1. Sb₂SnZn in I4̄2d: r2SCAN meta-GGA calculated direct gap Eg,dir 0.161 eV [experiment: band gap = 0.4 eV (chalcopyrite)]
2. CN₂NbTa₂ in P1, point defect Sb(Nb), substitution level 1/6: DFT (PBE) lattice parameter along the a axis 2.962 angstrom, b lattice parameter 5.248 angstrom, c 5.300 angstrom, average distance from the dopant site to its 6 nearest neighbors 2.326 angstrom, atomic volume change ΔΩ/Ω0 1.774 %